At the r2SCAN+rVV10 level, Fm-3m LaBi(100) on P63mc CdS(10-10) shows a smallest cross-interface atomic separation of 2.88 Å and an interface dipole potential of -0.870 eV. According to r2SCAN+rVV10, the BaSnO$_3$(100)/LaOBr(001) interface has a work of interfacial separation of 0.456 J m-2, a smallest cross-interface atomic separation of 2.89 Å and an interface dipole potential of 1.15 eV. At the r2SCAN+rVV10 level, Fm-3m Pd(100) on Fm-3m NaCl(100) shows a smallest cross-interface atomic separation of 2.56 Å and an interface dipole potential of 1.85 eV. According to DD-r2SCANH, B13 C2 Li1 in Imma, #74 has a computed E$_{gap}$ of 3.64 eV.